Computed values

- CaLa2MnO6 (R-3): B3LYP computed band gap E_g 4.61 eV
- GaAl2N3 (Amm2): DFT-r2SCAN volume 10.2 Å3/atom
- ordered Mg0.5Zn0.5O (P3m1), +3% uniaxial strain along [11-20]: DFT-r2SCAN average Poisson strain -1.163 %
- NiAs-type titanium monotelluride, at 1.5 GPa: DFT-HSE06 density of states N(E) averaged over approximately E_F ± 0.2 eV 0.409 states/eV per atom, avg. Fermi velocity v_F 2.777 10⁵ m/s